Calculations on a free-standing (001) film of 4 cation layers cut from polar orthorhombic (Pca21) Hf0.5Zr0.5O2 (polar axis c, Hf and Zr in alternate planes, 1×2 cell, with 1 × (O²⁻ added on the positive face and O²⁻ taken off on the negative face) per 53 Å² cell) with one-shot HSE06 on r²SCAN+rVV10 orbitals and geometries (remark: this method missed its lab check; it may have no barrier to the lower form; only metastable; the k-mesh can miss a band edge) yield an ionisation energy (from the bulk band edge, polarization's positive face) of 9.18 eV and an ionisation energy (from the bulk band edge, polarization's negative face) of 8.45 eV.
Calculations on a free-standing (-111) film of 6 cation layers cut from monoclinic (P21/c) HfO2 (bare, doped with 2 Sm for Hf and 1 O vacancy per 44 Å² cell, dopants in the second cation layer) with r²SCAN+rVV10 (remark: not checked against measurements; the k-mesh can miss a band edge; 4f levels left out) yield an ionisation energy (face near the dopants) of 6.34 eV, an ionisation energy (far face) of 6.30 eV, an electron affinity (face near the dopants) of 2.61 eV, an electron affinity (far face) of 2.58 eV and a computed band gap (counting any surface states) of 3.7 eV.
Calculations on a freestanding (112)-oriented tetragonal ZrO2 (P42/nmc) thin film with a thickness of 8 cation layers (indices referred to a 3.6 × 3.6 × 5.2 Å cell, 3 O adsorbed as peroxide per 37 Å² surface cell on each side) with r²SCAN+rVV10 (remark: the same calculation in HSE06 missed its lab check; the k-mesh can miss a band edge) yield an ionisation energy (from the bulk band edge, mean of both faces) of 8.71 eV.
Calculations on a free-standing (11-20) film of 10 cation layers cut from wurtzite (P63mc) GaN (at +2% biaxial strain, bare) with one-shot HSE06 on r²SCAN+rVV10 orbitals and geometries (remark: not checked against measurements; the k-mesh can miss a band edge) yield an ionisation energy (mean of both faces) of 6.69 eV, an electron affinity (mean of both faces) of 3.78 eV and a computed band gap (counting any surface states) of 2.9 eV.
With HSE06 on r²SCAN+rVV10 geometries, we obtain for the 2-cation-layer unsupported (010) slab of polar Pmn2_1 HfO2 (bare slab, Miller indices for a 3.4 × 5.1 × 3.8 Å cell) (remark: this method missed its lab check; the k-mesh can miss a band edge) an ionisation energy (from the bulk band edge, mean of both faces) of 8.57 eV.
With r²SCAN+rVV10, we obtain for an unsupported 6-cation-layer slab model of the rutile (P42/mnm) SnO2 (101) surface (+2% in-plane biaxial strain, unpassivated) (remark: the same calculation in HSE06 missed its lab check; the k-mesh can miss a band edge) an ionisation energy (from the bulk band edge, mean of both faces) of 7.67 eV.
Calculations on a free-standing (001) film of 6 cation layers cut from β (C2/m) Ga2O3 (indexed on a 12.2 × 3.0 × 5.8 Å cell, bare) with one-shot HSE06 on r²SCAN+rVV10 orbitals and geometries (remark: not checked against measurements; the k-mesh can miss a band edge) yield an ionisation energy (mean of both faces) of 9.26 eV, an electron affinity (mean of both faces) of 6.17 eV and a computed band gap (counting any surface states) of 3.1 eV.
With r²SCAN+rVV10, we obtain for a free-standing (101) film of 6 cation layers cut from tetragonal (P42/nmc) HfO2 (indexed on a 3.6 × 3.6 × 5.2 Å cell, bare, doped with 2 La for Hf and 1 O vacancy per 45 Å² cell, dopants in the second cation layer) (remark: not checked against measurements; the doped film is only metastable; the k-mesh can miss a band edge) an ionisation energy (face near the dopants) of 5.78 eV, an ionisation energy (far face) of 7.15 eV, an electron affinity (face near the dopants) of 2.13 eV, an electron affinity (far face) of 3.50 eV and a computed band gap (counting any surface states) of 3.6 eV.
With HSE06 on r²SCAN+rVV10 geometries, we obtain for a free-standing (10-10) film of 6 cation layers cut from wurtzite (P63mc) AlN (in-plane lattice relaxed, with areas as cut, bare) (remark: this method missed its lab check; the k-mesh can miss a band edge) an ionisation energy (from the bulk band edge, mean of both faces) of 6.70 eV.
With one-shot HSE06 on r²SCAN+rVV10 orbitals and geometries, we obtain for an unsupported 6-cation-layer slab model of the rutile (P42/mnm) TiO2 (101) surface (cell: 2×1, cell area: 50 Å², H2O uptake: 3 per face per cell) (remark: not checked against measurements; sensitive to the arrangement of H; the k-mesh can miss a band edge) an ionisation energy (face with the higher vacuum level) of 7.03 eV and an ionisation energy (face with the lower vacuum level) of 6.95 eV.
Calculations on a freestanding (101)-oriented tetragonal HfO2 (P42/nmc) thin film with a thickness of 6 cation layers (Miller indices based on a 3.6 × 3.6 × 5.2 Å unit cell, unpassivated, 2 Lu_Hf + 1 V_O per 45 Å² cell, Lu in the surface cation layer) with one-shot HSE06 on r²SCAN+rVV10 orbitals and geometries (remark: not checked against measurements; the doped film is only metastable; the k-mesh can miss a band edge; 4f levels left out) yield an ionisation energy (face near the dopants) of 7.77 eV, an ionisation energy (far face) of 7.69 eV, an electron affinity (face near the dopants) of 2.19 eV, an electron affinity (far face) of 2.11 eV and a computed band gap (counting any surface states) of 5.6 eV.
Calculations on an unsupported monoclinic θ-Al2O3(-201) film (C2/m, 2 cation layers) (bare slab, Miller indices for a 11.8 × 2.9 × 5.6 Å cell) with HSE06 on r²SCAN+rVV10 geometries (remark: not checked against measurements; the film left that phase as it relaxed, and what it became depends on the search; the k-mesh can miss a band edge) yield an ionisation energy (face with the higher vacuum level) of 9.35 eV, an ionisation energy (face with the lower vacuum level) of 7.67 eV, an electron affinity (face with the higher vacuum level) of 3.89 eV, an electron affinity (face with the lower vacuum level) of 2.20 eV and a computed band gap (counting any surface states) of 5.5 eV.
With r²SCAN+rVV10, we obtain for a free-standing (100) film of 6 cation layers cut from polar orthorhombic (Pca21) Hf0.5Zr0.5O2 (polar axis c, Hf and Zr in alternate planes, 1×2 cell, bare, doped with 1 Si for Hf per 51 Å² cell, dopants in the second cation layer at the face with the lower vacuum level before doping) (remark: not checked against measurements; the doped film is only metastable; the k-mesh can miss a band edge) an ionisation energy (face with the higher vacuum level before doping) of 7.59 eV, an ionisation energy (face with the lower vacuum level before doping) of 7.47 eV, an electron affinity (face with the higher vacuum level before doping) of 3.58 eV, an electron affinity (face with the lower vacuum level before doping) of 3.46 eV and a computed band gap (counting any surface states) of 4.0 eV.